Task: estimate the r2SCAN+rVV10 result for a polar Pca2_1 ZrO2(001) slab between the Ta faces of two TaN(111) electrodes shorted together (8 cation planes thick, rock-salt TaN strained to fit the film, abrupt single-domain model, polarization counted from cubic fluorite, at the interface that the polarization points toward) (remark: not checked against measurements; an electrode reconstructed).
Answer: areal density of O(film)–Ta(electrode) contacts 11.3 per nm², min. contact length (film O to electrode Ta) 2.02 Å, mean separation of film O and electrode Ta atoms in contact across the interface 2.13 Å, areal density of Zr(film)–Ta(electrode) contacts 30.0 per nm², min. contact length (film Zr to electrode Ta) 2.90 Å and mean separation of film Zr and electrode Ta atoms in contact across the interface 3.34 Å